Computed values

We ran r²SCAN, against HSE06's band edges on Be on Sc's site in Sc2S3 (Fddd) and found that its defect's donor level, below the conduction-band bottom is 1.46 eV, its defect's deepest level, from the nearer band edge is 0.53 eV and its Be's acceptor level above the valence-band top is 0.53 eV.
We ran DFT-HSE06 on Ca2AlTaO6 (P21/c) and found that its computed least direct gap is 5.97 eV and its computed band gap with spin-orbit coupling is 5.80 eV.
We ran DFT-r2SCAN on the (010) surface plane of monoclinic AgGaSeS (Cc) and found that its ionization potential is 6.00 eV.
We ran DFT-HSE06 on Ba2Zn3As2O2 (I4/mmm) and found that its computed least direct gap is 1.11 eV, its density is 6.24 g/cm³ and its energy above competing phases is 10 meV/atom.
We ran DFT-r2SCAN on the (010) surface plane of orthorhombic Y2NiIn2Sn4 (Cmmm) (no spin) and found that its surface energy is 0.77 J/m².
When the (001) surface of Ca2Ni7AlP3 (I-4m2) is calculated with DFT-r2SCAN, the adsorption energy of O by r2SCAN is -1.24 eV, the adsorption energy of C by r2SCAN is 3.41 eV and the adsorption energy of C less that of O by r2SCAN is 4.65 eV.
When tetragonal Li2BaSnTe4 (I-42m) is calculated with r²SCAN+rVV10, the formation energy is -1.06 eV per atom.
We ran DFT-r2SCAN on C14 Laves phase TaFe2 and found that its density is 12.00 g/cm³, its energy above competing phases is -9 meV/atom, its cohesive energy is 5.85 eV/atom and its states at Fermi level is 0.84 per eV per atom.
When trigonal Ge2Te3 (P-31m) is calculated with r²SCAN+rVV10, the formation energy is -0.03 eV per atom.
We ran r²SCAN+U on Co8O2(TeO6)(AsO4)2 (Cmce) and found that its formation energy is -1.38 eV per atom.
When orthorhombic ScAl3N4 (Amm2) is calculated with DFT-HSE06, the computed least direct gap is 4.38 eV, the density is 3.32 g/cm³ and the energy above competing phases is 203 meV/atom.
When YPdGe (Imm2) is calculated with DFT-r2SCAN, the net magnetic moment is 0.00 μB per atom.
When Cu6GaO8 (Fm-3m) is calculated with DFT-r2SCAN, the volume is 12.2 Å³ per atom.
We ran DFT-r2SCAN on orthorhombic ErCoGe (Pnma) and found that its formation energy is -0.67 eV per atom.
When orthorhombic TaVB3 (Cmcm) is calculated with DFT-r2SCAN, the density is 9.64 g/cm³, the energy above competing phases is 19 meV/atom, the cohesive energy is 7.05 eV/atom and the states at Fermi level is 0.35 per eV per atom.
When trigonal Gd2AsI2 (P-3m1) is calculated with r²SCAN+rVV10 (remark: the magnetic order is undecided), the net magnetic moment is 0.00 μB per atom.